Computed values

Within r²SCAN, LaAgSb [P63/mmc] is found to have an intrinsic resistivity at 300 K of 131.6 μΩ-cm.

Within r²SCAN, HfNi₄Ga [Cmmm] is found to have an intrinsic resistivity at 300 K of 15.1 μΩ-cm.

Nb₂Al₃ [P4/m] was studied in PBEsol, where its intrinsic resistivity at 300 K equals 29.8 μΩ-cm.

Within PBEsol, V₄InAlC₂ [P6̄m2] is found to have an intrinsic resistivity at 300 K of 20.8 μΩ-cm.